First-principles data

Compound  Space group  System  Theory  Remark  Result
(-301) twin grain boundary of β-Ga2O3  -  -  PBEsol  not checked against measurements  work of separation 1.20 J/m²
CaZrO3 in its ilmenite form  -  space group R-3, zero stress  HSE06 on r2SCAN+rVV10 geometries  not checked against measurements; the ilmenite-type cell's phonons weren't tested  calculated band gap 6.6 eV
GaP  F-43m  Zr on Ga's site at the antiphase boundary on (110), after sliding sideways from the ideal structure, charge +1  r2SCAN (VASP)  not checked against measurements; the reference site may not be converged  segregation energy (on the site nearest the fault plane, negative if bound) 0.577 eV; segregation energy (on the lowest site near the fault, negative if bound) -0.138 eV
amorphous InGaZnO_x (In/Ga/Zn molar ratio 2/1/1)  -  O atom (bonded to 1 In, 1 Ga and 1 Zn; 2.74 Å from the defect) at interstitial H (charge +1; as a hydroxyl; nearest metals Zn at 2.5 Å, Ga at 2.5 Å, In at 2.6 Å, Ga at 2.7 Å and In at 2.8 Å)  r2SCAN  such values missed their lab check; a learned potential made the glass; the sign means little, as η is near 1  quadrupole coupling C_Q of ¹⁷O 2.56 MHz; field-gradient asymmetry η 0.90